Calculated properties

monoclinic As2MnTe4 (C2/m, monoclinic) / r²SCAN+rVV10 / elastic constant (C11) 58.0 GPa / elastic constant (C12) 28.1 GPa / elastic constant (C13) 11.4 GPa / elastic constant (C22) 78.8 GPa / elastic constant (C23) 13.6 GPa / elastic constant (C33) 38.5 GPa
cubic Sc-Ni-Pt-Zn compound ScNiPtZn (F-43m, cubic) / r2SCAN / permittivity at 633 nm (ε1) -4.9 / permittivity at 633 nm (ε2) 13